At the RPBE level, Bi2S3 [Pnma] (keeping the Bi2Se3 lattice) shows a harmonic mean of the directional hole effective masses of 1.098 mₑ.

According to PBEsol, SnSi5Ge6 [C2] (biaxial ε∥ = +1%, (010) plane) has a lowest q = 0 optical phonon frequency ν_opt (minus sign if imaginary) of 72.49 1/cm.

According to PET-OMat-S (machine-learned potential), LiBeAs [P4/nmm] (+2% uniaxial deformation along [100]) has a lowest q = 0 optical phonon frequency ν_opt (minus sign if imaginary) of 110.7 1/cm.

At the PBEsol level, NaTi2CAs [P4mm] (-3.6% uniaxial strain along [100]) shows an atomic volume of 19 Å³ per atom.

According to HSEsol, Sb2TeSe [P3m1] (+1% biaxial strain in the (0001) plane) (remark: doubtful: the step to a band edge, which was taken from another method's bands, may not hold here) has a calculated minimum direct band gap of 0.255 eV.

Measurements on Si (diamond, Fd-3m) find a bulk modulus of 99 GPa. At the GFN1-xTB (tight binding) level, hexagonal diamond Si shows a bulk modulus B0 of 83 GPa.

According to PBE, TiWCP [P-6m2] (+0.5% uniaxial deformation along [0001]) has a calculated electronic band gap of 0.0 eV.

Experiment gives SiO2 (phase not stated) a band gap of 9.0 eV (300 K). According to PBE+D3(BJ), SiO2 [Cc] has a calculated electronic band gap of 5.6 eV.

According to PBEsol, HfZr2TiN4 [Pmm2] has a formation energy of -1.9 eV per atom.

At the MEAM (force field) level, FeCo3 [P4/mmm] (+2% biaxial strain in the (001) plane) shows an atomic volume of 11 Å³ per atom.

At the GFN1-xTB (tight binding) level, 2H-WSe2 shows a conduction-band effective mass of 0.56 mₑ.

At the PBEsol level, NaLiS2 [P63/mmc] (biaxial ε∥ = +3%, (0001) plane) shows a harmonic mean of the directional hole effective masses of 0.761 mₑ, an energy difference ΔE with respect to the unstrained lattice of 7.360 meV per atom and an average of the two in-plane principal stresses (tension taken as positive) of 2.052 GPa.